DFT results

bare RuAl(110), surface Ru atom (bonded to 6 Al and 4 Ru, and to Cl of the adsorbate; 0.1 Å above the adsorbate-free surface's top heavy atom; one of 2 alike) beside intact adsorbed SiMe2Cl2, coverage 1.00 per nm² by r2SCAN+rVV10 (remark: at best metastable, as a reacted form is lower) → shortest bond length Ru-Al 2.58 Å, longest bond length Ru-Al 2.62 Å, shortest bond length Ru-Ru 2.97 Å, longest bond length Ru-Ru 3.04 Å, bond length Ru-Cl (to the adsorbate) 2.61 Å